We ran r²SCAN+rVV10 on monoclinic Tl₃PmY₂S₆ (#12) and found that its formation energy per atom is -1.72 eV atom⁻¹.